Calculated properties

compound	system	theory	remark	initial-state Ga 1s binding-energy shift (relative to its element's mean in the defect-free film) [eV]	initial-state Ga 1s binding-energy shift (relative to the same atom without the defect) [eV]
a-InGaZnO4 model prepared by cooling at 3 K/ps	Ga atom (bonded to 4 O; to 5 O without the defect; 3.88 Å from the defect) at interstitial H (charge +1; as a hydroxyl; nearest metals Zn at 2.3 Å, Ga at 2.4 Å, In at 2.5 Å, In at 2.8 Å and Zn at 3.0 Å)	DFT (r2SCAN)	not checked against measurements; a learned potential made the glass; includes a lasting rearrangement of the glass; without the cell's charged background, about 0.2 eV higher per unit of positive charge; with the core hole its sign may differ	-0.10	-0.03
non-crystalline In–Ga–Zn oxide with [In]:[Ga]:[Zn] = 5:1:6	Ga atom (bonded to 4 O; 3.89 Å from the defect) at an O vacancy holding one H (charge +1; as H on metal; the missing O was bonded to 2 In and 2 Zn; nearest metals Zn at 2.0 Å, In at 2.2 Å, Zn at 2.2 Å, In at 2.3 Å and Ga at 3.7 Å)	DFT (r2SCAN)	not checked against measurements; a learned potential made the glass; without the cell's charged background, about 0.2 eV higher per unit of positive charge; with the core hole its sign may differ	-0.12	0.04
non-crystalline In–Ga–Zn oxide with [In]:[Ga]:[Zn] = 4:1:1	Ga atom (bonded to 4 O; 3.03 Å from the defect) at interstitial H (charge -1; as a hydroxyl; nearest metals In at 2.4 Å, In at 2.4 Å, In at 2.5 Å, In at 2.9 Å and Ga at 3.0 Å)	DFT (r2SCAN)	not checked against measurements; a learned potential made the glass; metals trap two of the electrons, and in HSE06 such forms are almost never as stable as charge +1; includes a lasting rearrangement of the glass; without the cell's charged background, about 0.2 eV higher per unit of positive charge; with the core hole its sign may differ	-0.14	-0.17
amorphous In-Ga-Zn oxide (In:Ga:Zn = 1:2:1)	Ga atom (neighbours O at 1.86, 1.87, 1.87 and 1.88 Å; nearest metal Ga at 2.88 Å; 2.31 Å from the defect) at an O vacancy (charge +2; the missing O was bonded to 2 Ga and 1 Zn; nearest metals Zn at 2.2 Å, Ga at 2.3 Å, Ga at 2.3 Å, Ga at 3.0 Å and Ga at 3.2 Å)	DFT (r2SCAN)	not checked against measurements; a learned potential made the glass; without the cell's charged background, about 0.2 eV higher per unit of positive charge; with the core hole its sign may differ	0.59	0.69
non-crystalline In–Ga–Zn oxide with [In]:[Ga]:[Zn] = 1:1:4	Ga atom (bonded to 4 O; 3.51 Å from the defect) at an O vacancy (charge 0; the missing O was bonded to 4 Zn; nearest metals Zn at 1.7 Å, Zn at 1.8 Å, Zn at 2.0 Å, Zn at 2.1 Å and Zn at 2.8 Å)	DFT (r2SCAN)	not checked against measurements; a learned potential made the glass; with the core hole its sign may differ	-0.13	0.03
a-In-Ga-O (cation ratio In:Ga = 1:2)	Ga atom (bonded to 5 O; 3.70 Å from the defect) at an O vacancy holding one H (charge +1; as H on metal; the missing O was bonded to 2 In and 1 Ga; nearest metals Ga at 1.9 Å, In at 2.2 Å, In at 2.4 Å, Ga at 3.0 Å and Ga at 3.4 Å)	DFT (r2SCAN)	not checked against measurements; a learned potential made the glass; without the cell's charged background, about 0.2 eV higher per unit of positive charge; with the core hole its sign may differ	0.04	0.02
amorphous In-Ga oxide (In:Ga = 1:1)	Ga atom (neighbours O at 1.85, 1.91, 1.93, 1.95 and 1.96 Å; nearest metal Ga at 2.94 Å; 2.54 Å from the defect) at interstitial H (charge +1; as a hydroxyl; nearest metals Ga at 2.5 Å, Ga at 2.6 Å, In at 2.7 Å, In at 3.0 Å and In at 3.0 Å)	DFT (r2SCAN)	not checked against measurements; a learned potential made the glass; without the cell's charged background, about 0.2 eV higher per unit of positive charge; with the core hole its sign may differ	-0.23	0.44
a-In-Ga-O (cation ratio In:Ga = 2:1)	Ga atom (bonded to 4 O; to 5 O without the defect; 2.72 Å from the defect) at interstitial H (charge -1; as a hydroxyl; nearest metals Ga at 2.3 Å, In at 2.6 Å, Ga at 2.7 Å, In at 3.0 Å and Ga at 3.5 Å)	DFT (r2SCAN)	not checked against measurements; a learned potential made the glass; it may ionize in a larger cell; metals trap two of the electrons, and in HSE06 such forms are almost never as stable as charge +1; includes a lasting rearrangement of the glass; without the cell's charged background, about 0.2 eV higher per unit of positive charge; with the core hole its sign may differ	0.22	-0.10